* MgZnO2 [Pmc21], interstitial Pd, an ordered alloy: DFT (r2SCAN) (remark: this charge state isn't settled) r_min(Pd–O), charge state q = +2 2.14 Å
* ordered Hf₀.₅Zr₀.₅O₂ [Cmmm], Pd(Hf): DD-RSH-CAM r_min(Pd–O), charge state q = 0 2.02 Å, Pd dopant offset from the lattice site at q = 0 0.00 Å, r_min(Pd–O), charge state q = -1 2.03 Å, Pd dopant offset from the lattice site at q = -1 0.00 Å, r_min(Pd–O), charge state q = -2 2.19 Å, Pd dopant offset from the lattice site at q = -2 0.00 Å
* rhombohedral barium metatitanate, Pd(Ti): DFT (r2SCAN) r_min(Pd–O), charge state q = +1 2.00 Å, Pd dopant offset from the lattice site at q = +1 0.12 Å, r_min(Pd–O), charge state q = -2 2.18 Å, Pd dopant offset from the lattice site at q = -2 0.11 Å, r_min(Pd–O), charge state q = -3 2.17 Å, Pd dopant offset from the lattice site at q = -3 0.07 Å
* cubic La2O3 [Ia-3], interstitial Pd: hybrid DFT (HSE06) r_min(Pd–O), charge state q = +4 2.05 Å, r_min(Pd–O), charge state q = +2 2.08 Å, r_min(Pd–O), charge state q = +1 2.32 Å, r_min(Pd–O), charge state q = 0 2.05 Å, r_min(Pd–La), charge state q = -3 2.67 Å
* dizinc stannate [P4₁22], Pdᵢ: DD-RSH-CAM r_min(Pd–O), charge state q = +4 1.97 Å, r_min(Pd–O), charge state q = +3 2.00 Å, r_min(Pd–O), charge state q = +2 2.12 Å, r_min(Pd–O), charge state q = +1 2.00 Å, r_min(Pd–O), charge state q = 0 1.98 Å
* cubic strontium titanium trioxide, Pdᵢ: hybrid DFT (HSE06) (remark: this charge state isn't settled) r_min(Pd–O), charge state q = +4 1.92 Å, r_min(Pd–O), charge state q = +2 2.00 Å, r_min(Pd–O), charge state q = +1 2.14 Å, r_min(Pd–O), charge state q = 0 2.06 Å